First-principles data

## monoclinic KMnH2BP2O9 (No. 14)
HSE06 results
theoretical band gap: 5.7 eV

## Ca2Ni3CuAs4 (P-4m2)
r²SCAN results
formation energy: -0.7 eV per atom

## BaIrP (Cmce)
r²SCAN results
interband ε2 (3 eV): 7.5
interband ε2 (5 eV): 7.1

## tetragonal Ca2Pt3InSi4 (No. 115)
r²SCAN results
mean Bader charge (Ca): 1.42 e
mean Bader charge (Pt): -1.84 e
mean Bader charge (In): 0.39 e
mean Bader charge (Si): 0.57 e